First-principles data

Within HSE06 hybrid DFT, rhombohedral PbCN2 in R3 is found to have a calculated band gap of 2.49 eV.

orthorhombic Ni2PdO4 in Cmmm was studied in r2SCAN+U, where its calculated band gap equals 1.86 eV.